Calculated properties

purple plague (Al2Au)
functional: DFT (PBE)
remark: without LO-TO splitting
highest phonon wavenumber at q = 0 (without LO–TO splitting): 252 cm-1

Ge3Si [P3m1], +0.75% biaxial strain in the (0001) plane
functional: DFT-LDA
remark: without LO-TO splitting
highest phonon wavenumber at q = 0 (without LO–TO splitting): 403 cm-1

α-silicon nitride [P31c], +1.6% biaxial strain parallel to (0001)
functional: GFN1-xTB (tight binding)
energy relative to the unstrained structure: 6.339 meV per atom
mean in-plane stress σ∥ (positive = tensile): 5.526 GPa

AlTaO4 (aluminum tantalate) [Cmmm]
functional: DFT (PBEsol)
remark: without LO-TO splitting
highest phonon wavenumber at q = 0 (without LO–TO splitting): 841 cm-1

CrGeTe3, sheet, +2.4% biaxial strain in its plane
functional: r2SCAN meta-GGA
ionization potential: 5.41 eV

CaCu2P2 [I4/mmm]
functional: DFT (PBEsol)
formation energy from the elements: -0.62 eV per atom

Zn4TeSe3 [P-43m]
functional: Stillinger-Weber (force field)
longitudinal sound velocity vl (polycrystalline): 4.658 km s⁻¹
transverse sound velocity vt of the polycrystalline aggregate: 2.479 km s⁻¹
Debye temperature from elastic wave velocities: 284.7 K

WSi3O8 [C2]
functional: DFT (PBE)
remark: doubtful: a missing or small moment may come from starting with too little spin, or none
calculated direct gap Eg,dir: 1.335 eV

NaInF4 [R-3m]
functional: DFT (PBE)
formation energy from the elements: -2.58 eV per atom

HfNbSi4 [Amm2]
functional: DFT (PBEsol)
density: 6.955 g cm⁻³
average nearest-neighbor distance: 2.534 Å
a: 3.617 Å
cell length b: 3.597 Å
lattice constant c: 14.08 Å
mean distance between the niobium site and the 10 closest atoms: 2.704 Å

SnSi7C8 [P3m1]
functional: HSE06@PBE
calculated direct gap Eg,dir: 3.508 eV

Sr2LuMn3O7 [Pmmm]
functional: PBE+U
formation energy from the elements: -2.67 eV per atom

BaPbW2O8 [I-4]
functional: PET-MAD-S 1.6 (machine-learned potential)
incompressibility: 68 GPa

rock-salt GeC [Fm-3m]
functional: GFN1-xTB (tight binding)
cell volume per atom: 10.6 Å³/atom

SiO2 [P6222]
functional: GW (G0W0 from PBE)
calculated band gap: 8.65 eV
measured: SiO2 (phase not stated): band gap 9.0 eV (300 K)

Ba2Co2CrF12 [P-1]
functional: PBE+U
a: 5.434 Å
cell length b: 6.879 Å
lattice constant c: 7.613 Å